DFT results

We ran DFT (r2SCAN) on an O atom (bonded to 3 In and 1 Ga; 2.92 Å from the defect) at an O vacancy (charge 0; the missing O was bonded to 3 In and 1 Ga; nearest metals Ga at 1.8 Å, In at 2.0 Å, In at 2.3 Å, In at 2.6 Å and Ga at 3.6 Å) in amorphous InGaZnO4 (a-InGaZnO4) (remark: not checked against measurements; a learned potential made the glass; it may ionize in a larger cell; with the core hole its sign may differ) and found that its O 1s binding energy shift without final-state effects, relative to the O average in the defect-free film is -0.08 eV and its initial-state oxygen 1s core-electron binding energy minus that of the same atom without the defect is 0.10 eV.